Simulation summary

At the r2SCAN+rVV10 level, the 180° domain wall on (11-20) in wurtzite Al0.917Mg0.042Ti0.042N (the armchair inversion boundary, one random arrangement of 240 sites) shows an a (single domain) of 3.123 Å and a single-domain lattice constant c of 4.984 Å.
According to RPBE//rev-vdW-DF2, CH3N(C)CH3 adsorbed on Ru(0001) (remark: the same calculation in rev-vdW-DF2 missed its lab check) has a formation energy relative to CH₄(g), NH₃(g) and H₂(g) of 3.43 eV.